Simulation summary

Task: estimate the PBEsol on r2SCAN geometries result for a single interstitial Co atom in a-Ta2O5 (charge q = +3, E_F − E_VBM = E_g/2, mean of the per-cell minimum-energy sites) (remark: not checked against measurements; a learned potential made the glass).
Answer: solution energy (against bulk Co) 0.95 eV and solution energy (against a free Co atom) -4.87 eV

Task: estimate the RPBE on r2SCAN geometries result for La on Ti's site in RuTi (Pm-3m) (rich limits set by the pure elements or spontaneous vacancies, ignoring other compounds) (remark: not checked against measurements).
Answer: solution energy (Ru-rich, La from bulk La) 1.99 eV and solution energy (Ti-rich, La from bulk La) 3.47 eV

Task: estimate the RPBE on r2SCAN geometries result for Li on Ru's site in Ru2Al3 (I4/mmm) (rich limits set by the pure elements or spontaneous vacancies, ignoring other compounds) (remark: not checked against measurements).
Answer: solution energy (Ru-rich, Li from bulk Li) 1.41 eV and solution energy (Al-rich, Li from bulk Li) -0.27 eV

Task: estimate the optB86b-vdW on r2SCAN geometries result for Sb replacing Ta in hexagonal TaN (P-6m2) (rich limits from the elemental reference phases or the onset of spontaneous vacancy formation, neglecting secondary compound phases) (remark: not checked against measurements).
Answer: solution energy (Ta-rich, Sb from bulk Sb) 5.70 eV and solution energy (N-rich, Sb from bulk Sb) 3.03 eV

Q: What does r²SCAN give for Re replacing Zr in hexagonal ZrB2 (P6/mmm) (remark: not checked against measurements; may not be converged with the cell's size)?
A: The solution energy (against bulk Re and bulk Zr) is 4.12 eV.

Task: estimate the optB86b-vdW on r2SCAN geometries result for Be replacing Ti in tetragonal Ti2CN (I4_1/amd) (alloy with an ordered atomic arrangement) (remark: not checked against measurements).
Answer: solution energy (against bulk Be and bulk Ti) 3.66 eV

Q: What does r²SCAN give for La on Hf's site in HfN (Fm-3m) (remark: not checked against measurements)?
A: The solution energy (against bulk La and bulk Hf) is 2.03 eV.

Q: What does r²SCAN give for a single interstitial Ni atom in a-Ga2O3 (charge q = +3, E_F − E_VBM = E_g/2, mean of the per-cell minimum-energy sites) (remark: not checked against measurements; a learned potential made the glass)?
A: The solution energy (against bulk Ni) is 0.10 eV and the solution energy (against a free Ni atom) is -4.49 eV.

Task: estimate the r2SCAN+rVV10 on r2SCAN geometries result for a single interstitial W atom in a-GeSe (charge 0 e, most stable site in each amorphous cell, cell-averaged) (remark: not checked against measurements; a learned potential made the glass).
Answer: solution energy (against bulk W) 1.05 eV and solution energy (against a free W atom) -7.30 eV

Task: estimate the optB86b-vdW on r2SCAN geometries result for Li replacing Nb in cubic NbC (Fm-3m) (remark: not checked against measurements; may not be converged with the cell's size).
Answer: solution energy (against bulk Li and bulk Nb) 2.14 eV

Q: What does r²SCAN give for W on Zr's site in ZrSi2 (Cmcm) (rich limits set by the pure elements or spontaneous vacancies, ignoring other compounds) (remark: not checked against measurements)?
A: The solution energy (Zr-rich, W from bulk W) is 2.56 eV and the solution energy (Si-rich, W from bulk W) is 0.98 eV.

Q: What does HSE06 on r2SCAN geometries give for an extra Sn atom in amorphous Si2N2O (charge +1, Fermi level at mid-gap, mean over cells' lowest sites) (remark: not checked against measurements; a learned potential made the glass; the guest binds to a flaw of the glass in some cells)?
A: The solution energy (against a free Sn atom) is -0.42 eV.

Q: What does RPBE on r2SCAN geometries give for a Ti interstitial defect in orthorhombic IrSi (Pnma) (remark: not checked against measurements; it pushes an atom of Ir off its site)?
A: The solution energy (against bulk Ti) is 0.92 eV.

Q: What does r²SCAN give for Ir replacing Ti in orthorhombic TiSi2 (Fddd) (remark: not checked against measurements)?
A: The solution energy (against bulk Ir and bulk Ti) is 0.72 eV.

Task: estimate the r2SCAN on r2SCAN+rVV10 geometries result for one H2O molecule in amorphous ZrSiO4 network (min.-energy site, 1 cell, d(center–nearest atom) = 2.42 Å in pristine glass, min. contact d(H···O) = 1.60 Å) (remark: not checked against measurements; a learned potential made the glass; bonds of the glass change; for the intact gas, which may also react with the glass).
Answer: solution energy (from the free gas, negative if bound) -1.06 eV

Task: estimate the RPBE on r2SCAN geometries result for an In interstitial defect in cubic NiSi2 (Fm-3m) (remark: not checked against measurements; it pushes an atom of Si off its site).
Answer: solution energy (against bulk In) 4.54 eV

Q: What does DD-PBE0 on r2SCAN geometries give for a single interstitial Ru atom in a-La2Hf2O7 (charge q = +3, E_F − E_VBM = E_g/2, mean of the per-cell minimum-energy sites) (remark: not checked against measurements; a learned potential made the glass; the glass settled further in some cells)?
A: The solution energy (against a free Ru atom) is -2.70 eV.

Q: What does HSE06 on r2SCAN geometries give for a single interstitial Ag atom in a-Zr2Al2O7 (charge 0 e, most stable site in each amorphous cell, cell-averaged) (remark: not checked against measurements; a learned potential made the glass; charge or spin leaves the guest in some cells)?
A: The solution energy (against a free Ag atom) is 0.87 eV.

Task: estimate the r²SCAN result for a single interstitial Mo atom in a-Sc2O3 (charge q = +5, E_F − E_VBM = E_g/2, mean of the per-cell minimum-energy sites) (remark: not checked against measurements; a learned potential made the glass).
Answer: solution energy (against bulk Mo) -0.43 eV and solution energy (against a free Mo atom) -6.05 eV

Q: What does PBEsol on r2SCAN geometries give for V on Nb's site in NbAl3 (I4/mmm) (remark: not checked against measurements)?
A: The solution energy (against bulk V and bulk Nb) is 0.70 eV.

Task: estimate the RPBE on r2SCAN geometries result for Mo replacing Si in orthorhombic RhSi (Pnma) (remark: not checked against measurements).
Answer: solution energy (against bulk Mo and bulk Si) 3.36 eV

Q: What does PBEsol on rescaled r2SCAN geometries give for iodine trapped by the platinum vacancy in cubic PtAl2 (Fm-3m) (I coordination: 8 Al, incl. E_f(V_Pt) vs. elemental Pt, I source: I2 gas) (remark: not checked against measurements)?
A: The solution energy (without zero-point energy) is 2.98 eV and the solution energy (with zero-point energy from r2SCAN) is 2.99 eV.

Q: What does optB86b-vdW on r2SCAN geometries give for interstitial Ir in V2N (P-31m) (remark: not checked against measurements)?
A: The solution energy (against bulk Ir) is 4.50 eV.

Task: estimate the r²SCAN result for vanadium replacing Ru in cubic RuSi (Pm-3m) (rich limits from the elemental reference phases or the onset of spontaneous vacancy formation, neglecting secondary compound phases) (remark: not checked against measurements; the lone guest isn't fully relaxed).
Answer: solution energy (Ru-rich, V from bulk V) 0.00 eV and solution energy (Si-rich, V from bulk V) -0.28 eV